Simulation summary

transition-state theory on PBEsol with r²SCAN+rVV10's prefactor predicts that a stepped Ag(100) surface with a single Pd adatom at a close-packed step (remark: the same calculation in r2SCAN+rVV10 missed its lab check on barriers) has a rate per path of descending the step by a hop (25 °C) of 2.2e-08 s⁻¹, a rate per path of descending the step by a hop (100 °C) of 0.00025 s⁻¹, a rate per path of descending the step by a hop (250 °C) of 10 s⁻¹ and a rate per path of descending the step by a hop (400 °C) of 3700 s⁻¹.
transition-state theory on r²SCAN+rVV10 with PBEsol's prefactor predicts that a lone Mn adatom on stepped Rh(111) at the B step (triangular microfacet) (remark: this method missed its lab check on barriers; the slab's magnetism may be an artefact) has a rate per path of descending the step by a hop (25 °C) of 56 s⁻¹, a rate per path of descending the step by a hop (100 °C) of 7600 s⁻¹, a rate per path of descending the step by a hop (250 °C) of 2e+06 s⁻¹ and a rate per path of descending the step by a hop (400 °C) of 4.6e+07 s⁻¹.